First-principles data

Compound & Space group & System & Functional & Lowest optical phonon frequency at Γ (imaginary shown as negative) [cm⁻¹] \\
\hline
Si$_{4}$GeSn$_{3}$ & #25 & under biaxial strain of +1.6% in the (010) plane & r2SCAN & 69.88 \\
La$_{2}$CrMoO$_{8}$ & #5 & [001] axis strained uniaxially by +3% & PBEsol & 68.54 \\